Calculations on the (110) surface plane of body-centered cubic potassium (7.5 Å thick layer) with PET-MAD-S 1.6 (machine-learned potential) yield a surface energy per unit area of 0.1 J/m². Measurements on K (Im-3m) find a mean surface energy of 0.12 J/m².
With GGA-PBEsol, we obtain for a neutral Te vacancy (site 3 of 6) in a sheet of ScBiSb2Te6 (20-atom cell) a thickness d from the bottommost to the topmost atom of 7.293 Å, a mean outward relaxation of the nearest neighbours around the defect of -0.064 Å and a maximum atomic displacement in the host lattice of 0.692 Å.
With vdW-DF-cx, we obtain for tetragonal Cu2SiO4 in I41/amd a calculated band-gap energy of 0.0 eV.
Calculations on the (11-20) surface of InGaN2 in R3m (8.5 Å film) with MACE-MPA-0+D3(BJ) (machine-learned potential) yield a surface energy per unit area of 1.5 J/m².
With r²SCAN, we obtain for the (10-10) surface plane of trigonal platinum diantimonide (PtSb2) in P-3m1 (13.8 Å thick layer) a D(E) averaged from about 0.2 eV below to about 0.2 eV above E_F of 0.447 states/eV per atom.
With PBE+D3(BJ), we obtain for substitutional iodine on the sulfur site (site 4 of 4) in orthorhombic NbWMo2S8 in Pmm2 (1 of 16 replaced) a cell parameter a of 3.204 Å, a b-axis length of 12.25 Å, a lattice constant c of 5.551 Å, a ⟨d⟩ from the doped site to its 3 NNs of 2.745 Å and a per-atom volume change ΔV/V_0 of 3.371 %.
With PET-OMat-S (machine-learned potential), we obtain for a neutral tungsten vacancy in a sheet of NbWS3Se (36 atoms per supercell, pure elements as reference) an E_form of 5.4 eV.
With r²SCAN, we obtain for a neutral carbon interstitial in monoclinic Ge3C in P2/m (Ge-rich case, periodic cell with 32 atoms) an E_form of -1.0 eV.
Calculations on orthorhombic Ge5Si in Imm2 with LDA yield a cell volume per atom of 22 Å3/atom.
With r²SCAN, we obtain for Li2AuGa in F-43m a D(E) averaged from about 0.2 eV below to about 0.2 eV above E_F of 0.284 states/eV per atom and a Fermi velocity averaged over the Fermi surface of 10.81 10⁵ m/s.
Calculations on a sheet of GaSe in P-6m2 (2 layers) with PBE+D3(BJ) yield a hole conductivity effective mass (directional harmonic mean) of 2.061 mₑ.
With LDA, we obtain for a two-dimensional crystal of orthorhombic titanium(III) oxychloride (TiOCl) in Pmmn (layer count 1) a D(E) averaged from about 0.2 eV below to about 0.2 eV above E_F of 0.510 states/eV per atom.
Calculations on the (110) surface plane of eta-AuSn4 in Ccce (8.5 Å thick layer) with vdW-DF yield a surface energy per unit area of 0.4 J/m².
With r²SCAN, we obtain for the (0001) surface plane of hcp palladium (9.1 Å thick layer) (remark: doubtful: it includes the strain energy of another functional's geometry) a surface energy per unit area of 1.4 J/m². Experiment gives Pd (fcc, Fm-3m) a mean surface energy of 2.1 J/m².
With rVV10, we obtain for a neutral tellurium vacancy (next to 3 Ge and 3 Sb) in trigonal Ge2SbAlTe5 in P3m1 (36 atoms per supercell, pure elements as reference) (remark: doubtful) an E_form of 1.7 eV.
Calculations on a two-dimensional crystal of γ-indium monoselenide (layer count 1) with rev-vdW-DF2 yield a calculated minimum direct band gap of 1.615 eV. As measured, bulk InSe (rhombohedral, R3m) has a smallest direct gap of 1.35 eV.
With GGA-PBE, we obtain for trigonal MgZn5O6 in P3m1 a cell parameter a of 3.285 Å, a lattice constant c of 15.80 Å, a crystallographic density D_x of 5.029 g/cc, a mean NN distance of 1.997 Å and a mean nearest-neighbour (NN) distance of zinc for a coordination number of 4 of 2.002 Å.
Calculations on the (11-20) surface plane of trigonal barium disilicide in P-3m1 (4.1 Å thick layer) with PET-OMAD-S (machine-learned potential) yield a surface energy per unit area of 0.7 J/m².
Calculations on a neutral tellurium interstitial in hexagonal MoTaTe4 in P-6m2 (24 atoms per supercell, pure elements as reference) with rev-vdW-DF2 yield an E_form of 2.9 eV.
Calculations on Bi3SbS2Se4 in Cm with optB88-vdW (remark: doubtful: it includes the strain energy of another functional's geometry) yield a formation energy per atom of -0.4 eV atom⁻¹.
Calculations on substitutional yttrium on the thorium site in hexagonal ThGa2 in P6/mmm (1 of 8 replaced) with r2SCAN+SOC (remark: doubtful) yield a D(E) averaged from about 0.4 eV below to about 0.4 eV above E_F of 0.253 states/eV per atom.
With TPSS, we obtain for substitutional tungsten on the rhenium site in tetragonal Re2RuB2 in P4/mbm (12.5% W-doped) a D(E) averaged from about 0.4 eV below to about 0.4 eV above E_F of 0.559 states/eV per atom.
With LDA, we obtain for rhombohedral GeSb2STe3 in R3m a bulk modulus of 47 GPa.
Calculations on HfTiN2 in P4/mmm with GGA-PBEsol yield a D(E) averaged from about 0.4 eV below to about 0.4 eV above E_F of 0.400 states/eV per atom.